gaseous CHClI, name: chloroiodomethyl radical | G0W0@ωB97X-D3(BJ)//ωB97X-D3(BJ) (remark: not checked against measurements) | binding energy of occupied level 1, counted from the highest, with levels of like energy grouped: 8.3 eV | binding energy of occupied level 2, counted from the highest, with levels of like energy grouped: 10.3 eV | binding energy of occupied level 3, counted from the highest, with levels of like energy grouped: 11.0 eV | binding energy of occupied level 4, counted from the highest, with levels of like energy grouped: 11.7 eV | binding energy of occupied level 5, counted from the highest, with levels of like energy grouped: 13.0 eV | binding energy of occupied level 6, counted from the highest, with levels of like energy grouped: 14.0 eV
gaseous MgCp(SH), name: (cyclopentadienyl)(sulfanyl)magnesium | G0W0@ωB97X-D3(BJ)//ωB97X-D3(BJ) | binding energy of occupied level 1, counted from the highest, with levels of like energy grouped: 9.0 eV
gaseous Ru(CO)4(PH3), name: tetracarbonyl(phosphine)ruthenium | G0W0@ωB97X-D3(BJ)//ωB97X-D3(BJ) (remark: not checked against measurements) | binding energy of occupied level 1, counted from the highest, with levels of like energy grouped: 7.8 eV | binding energy of occupied level 2, counted from the highest, with levels of like energy grouped: 8.0 eV | binding energy of occupied level 3, counted from the highest, with levels of like energy grouped: 9.7 eV | binding energy of occupied level 4, counted from the highest, with levels of like energy grouped: 10.0 eV | binding energy of occupied level 5, counted from the highest, with levels of like energy grouped: 12.4 eV | binding energy of occupied level 6, counted from the highest, with levels of like energy grouped: 14.0 eV
gaseous Se(NH2)(OtBu), name: amido(tert-butoxo)selenium | G0W0@ωB97X-D3(BJ)//ωB97X-D3(BJ) | binding energy of occupied level 1, counted from the highest, with levels of like energy grouped: 8.5 eV | binding energy of occupied level 2, counted from the highest, with levels of like energy grouped: 10.0 eV | binding energy of occupied level 3, counted from the highest, with levels of like energy grouped: 10.5 eV | binding energy of occupied level 4, counted from the highest, with levels of like energy grouped: 11.7 eV | binding energy of occupied level 5, counted from the highest, with levels of like energy grouped: 12.5 eV | binding energy of occupied level 6, counted from the highest, with levels of like energy grouped: 12.8 eV
gaseous In(OiPr)3, name: triisopropoxoindium | G0W0@ωB97X-D3(BJ)//ωB97X-D3(BJ) | binding energy of occupied level 1, counted from the highest, with levels of like energy grouped: 9.7 eV
gaseous [LiF]2, name: lithium fluoride dimer | G0W0@ωB97X-D3(BJ)//ωB97X-D3(BJ) | binding energy of occupied level 1, counted from the highest, with levels of like energy grouped: 12.5 eV
gaseous PtMe3, name: trimethylplatinum | G0W0@ωB97X-D3(BJ)//ωB97X-D3(BJ) (remark: not checked against measurements) | binding energy of occupied level 1, counted from the highest, with levels of like energy grouped: 7.5 eV | binding energy of occupied level 2, counted from the highest, with levels of like energy grouped: 8.9 eV | binding energy of occupied level 3, counted from the highest, with levels of like energy grouped: 9.2 eV | binding energy of occupied level 4, counted from the highest, with levels of like energy grouped: 9.3 eV | binding energy of occupied level 5, counted from the highest, with levels of like energy grouped: 9.6 eV | binding energy of occupied level 6, counted from the highest, with levels of like energy grouped: 10.2 eV
gaseous Sc(OH)3, name: trihydroxoscandium | G0W0@ωB97X-D3(BJ)//ωB97X-D3(BJ) (remark: not checked against measurements) | binding energy of occupied level 1, counted from the highest, with levels of like energy grouped: 10.9 eV | binding energy of occupied level 2, counted from the highest, with levels of like energy grouped: 11.3 eV | binding energy of occupied level 3, counted from the highest, with levels of like energy grouped: 11.5 eV | binding energy of occupied level 4, counted from the highest, with levels of like energy grouped: 15.9 eV | binding energy of occupied level 5, counted from the highest, with levels of like energy grouped: 16.4 eV | binding energy of occupied level 6, counted from the highest, with levels of like energy grouped: 29.5 eV